Computed values

Q: What does r²SCAN give for BaGa₂InZn (Imm2, #44)?
A: The formation energy is -0.45 eV/atom.

Q: What does r²SCAN give for SrCuInS3 (P21/m)?
A: The formation energy is -1.22 eV/atom.

Task: estimate the mBEEF result for MgMoZr₂ (P4/mmm, #123) (remark: doubtful: it includes the strain energy of another functional's geometry).
Answer: formation energy -0.04 eV/atom

Q: What does TPSS give for Mg2SSe (Pmmn) (remark: doubtful: it includes the strain energy of another functional's geometry)?
A: The formation energy is -1.46 eV/atom.